Calculated properties

With DFT (PBEsol), we obtain for the (110) surface of rock-salt RbH (Fm-3m) (12.6 Å film) a surface formation energy of 0.3 J/m^2.

Calculations on ordered SrSe₀.₅S₀.₅ (P4/mmm) with MACE-MPA-0+D3(BJ) (machine-learned potential) yield a mixing energy relative to SrS and SrSe in the Fm3̄m structure of 15.53 meV/atom.

With rev-vdW-DF2, we obtain for tungsten dioxydibromide (Pmma) a V/N of 25 Å^3/atom.

Calculations on lutetium niobate (P2₁) with DFT (PBE) yield an effective mass of electrons of 2.21 m₀.

With DFT (PBE), we obtain for the (110) surface of NbO (Pm-3m) (6.9 Å film) a near-Fermi-level density of states (DOS, window half-width ≈ 0.2 eV) of 0.769 states/eV per atom.

Calculations on a 2D form of chromium(III) chloride (P3₂12) (2-layer-thick film) with rev-vdW-DF2 yield an E_vac − E_CBM of 5.0 eV.

With PBE+D3(BJ), we obtain for Cd substituting for Bi in K3BiO3 (P213) (1 in 4) a substitution energy of 2.6 eV.

With rVV10, we obtain for ordered SnGeTe₁.₅S₁.₅ (P2₁) a mean nearest-neighbour (NN) separation for sulfur of 2.288 Å and a mean nearest-neighbour (NN) separation for tellurium of 2.644 Å.

With PET-OMat-S (machine-learned potential), we obtain for the (112̄0) surface of ordered In₀.₅Ga₀.₅As (P3m1) (8.3-Å-thick slab) a surface formation energy of 0.4 J/m^2.

Calculations on the (11-20) surface of SiGe (P-3m1) (7.9 Å film, hydrogen-capped) with DFT-LDA yield a calculated minimum direct energy gap of 1.572 eV.

With DFT-LDA, we obtain for the (001) surface of β-nickel diarsenide (8.8-Å-thick slab) a WF of 4.9 eV.

Calculations on the (010) surface of indium antimonide (Pmmn) (11.7-Å-thick slab) with DFT (PBEsol) (remark: doubtful: it includes the strain energy of another functional's geometry) yield a surface formation energy of 0.4 J/m^2.

With PBE+D3(BJ), we obtain for ordered W₀.₅Mo₀.₅Te₀.₇₅S₀.₂₅Se (Pm) an effective mass of electrons of 0.46 m₀.

With DFT (PBE), we obtain for Li at the Mg position in MgIn₃ (Pm3̄m) (substituted fraction x = 1/8) a length of lattice vector a of 4.655 Å, a ⟨d⟩ from the doped site to its 12 NNs of 3.275 Å and a change in average atomic volume of -0.383 %.

With DFT (PBEsol), we obtain for the (111) surface of L12 PdCu3 (Pm-3m) (6.3 Å film) a WF of 5.1 eV.

With DFT (PBEsol), we obtain for TaSi₅C₆ (P3m1) a near-Fermi-level density of states (DOS, window half-width ≈ 0.4 eV) of 0.184 states/eV per atom.

Calculations on ordered Sn₀.₁₂₅Si₀.₃₇₅Ge₀.₅ (P4̄3m) with r2SCAN meta-GGA yield a bulk elastic modulus of 75 GPa.

Calculations on Zn substituting for Co (4-fold site) in Co3S4 (I41/amd) (1 in 12) with DFT (PBEsol) (remark: doubtful: it includes the strain energy of another functional's geometry) yield a substitution energy of 0.3 eV.

With DFT-LDA, we obtain for the (11-20) surface of PbCdTe2 (R-3m) (6.7 Å film) a WF of 4.8 eV.

Calculations on F at the C position in hexagonal tungsten carbide (P6̄m2) (substituted fraction x = 1/18) with r2SCAN meta-GGA yield a near-Fermi-level density of states (DOS, window half-width ≈ 0.4 eV) of 0.188 states/eV per atom.

With DFT-LDA, we obtain for a 2D form of PdPtCl₄ (Pc) (2-layer-thick film) an IP of 6.5 eV.

With HSE06 hybrid DFT, we obtain for a 2D form of GeBiSbTe₄ a calculated widest gap in the density of states around EF of 0.558 eV and a calculated energy separation between the highest filled and lowest empty states of 0.558 eV.

With DFT (PBE), we obtain for ScTaFe₂ (Fm3̄m) (remark: doubtful: the average over energy may be far from the value at the Fermi level itself, and can even change the other way) a near-Fermi-level density of states (DOS, window half-width ≈ 0.4 eV) of 0.399 states/eV per atom.

Calculations on the (010) surface of B27 titanium monosilicide (7.3-Å-thick slab) with DFT (PBE) (remark: doubtful: it includes the strain energy of another functional's geometry) yield a surface formation energy of 1.9 J/m^2.

Calculations on neutral H at an interstitial site in diamond-cubic germanium (Fd3̄m) (simulation box of 32 atoms) with DFT (PBE) (remark: doubtful) yield a near-Fermi-level density of states (DOS, window half-width ≈ 0.4 eV) of 0.129 states/eV per atom.

Calculations on a neutral Al-on-Sb antisite defect in Al₃As₂Sb (P3m1) (relative to the pure elements, supercell of 24 atoms) with DFT-LDA (remark: doubtful) yield a formation energy of 2.0 eV.

Calculations on a neutral Cs vacancy in tetragonal CsAuCl3 perovskite (I4/mmm) (30-atom cell) with DFT (PBEsol) yield a calculated energy separation between the highest filled and lowest empty states of 0.000 eV.

With DFT-LDA, we obtain for a neutral P vacancy in potassium phosphide (P6₃/mmc) (simulation box of 24 atoms) an avg. 1NN radial relaxation around the defect (+ outward, − inward) of 0.141 Å and a displacement d_max of the most displaced host atom of 0.378 Å.

Calculations on the (112̄0) surface of ordered Cs₀.₅K₀.₅Br (P3̄m1) (7.1-Å-thick slab) with vdW-DF2 yield an IP of 5.3 eV.

With rev-vdW-DF2, we obtain for a (100)-oriented film of NaAlSi (roughly 8 Å in thickness, outermost Al sites occupied by Tl) a WF of 3.9 eV.

Calculations on the (100) surface of LaFeSi (P4/nmm) (8.1-Å-thick slab) with DFT (PBE) (remark: doubtful) yield a near-Fermi-level density of states (DOS, window half-width ≈ 0.2 eV) of 1.196 states/eV per atom.

With PBE+D3, we obtain for the (112̄0) surface of 2H-gallium arsenide (6.0-Å-thick slab) an IP of 5.2 eV. In experiments on GaAs (F-43m), the ionisation energy is 5.56 eV.